Crystal & System & Theory & Remark & Common logarithm of the rate constant of the back reaction in s⁻¹ per site, at 300 °C and unit coverages \\
\hline
Si₃H₈* dissociation to SiH₃SiHSiH₃* + H* over Cl-precovered (10.3 nm⁻²), Si-terminated C54-TiSi₂(111) & periodic surface cell of 1.36 square nanometres & harmonic transition-state theory on optB88-vdW//rev-vdW-DF2 & the same calculation in rev-vdW-DF2 missed its lab check on clean surfaces' barriers; the surface itself rearranges; the layer rearranges into a lower form than its reference; an adsorbed state may be short-lived; the layer rearranges into a higher form than its reference, and a lower one may exist; the layer has a lower arrangement that the search missed; counts from the reactant's rearranged layer; the top may be too high, as its layer is in a higher form than the reactant's; may include a further rebuilding of the surface & -3.5 \\
the reaction Si3H8* → SiH3SiHSiH3* + H* on Si-terminated tetragonal MoSi2(112) precovered with 16.9 Si per nm² & 1.24 nm² cell & harmonic transition-state theory on RPBE//rev-vdW-DF2 & the surface itself rearranges; the layer rearranges into a lower form than its reference; the layer has a lower arrangement that the search missed; counts from the reactant's rearranged layer & -3.0 \\